DFT results

Al2Ca2Te5 (P-3m1), (0001) plane strained biaxially by +1.6%; PBEsol+D3(BJ); strain-induced change in total energy 3.117 meV/atom; direction-averaged in-plane stress σip (positive for tension) 1.069 GPa
Hf5TaAg2 (P-4m2), +1.2% uniaxial strain along [001]; PET-MAD-S 1.6 (machine-learned potential); strain-induced change in total energy 1.751 meV/atom; uniaxial normal stress (compression negative) 2.374 GPa